Calculated properties

When Si substituting for Sc at the Σ3 (112)[1-10] symmetric tilt grain boundary in L1_2 Al3Sc (most stable site, solute coverage of 1 atom per 1.64 nm²) is calculated with r²SCAN, the d_min(Si-Al) at the Si solute is 2.79 Å, the d_min(Si-Sc) at the Si solute is 2.80 Å, the net atomic charge of the Si solute (Bader) is -1.44 e and the V_Voronoi of the Si solute is 18.4 Å³.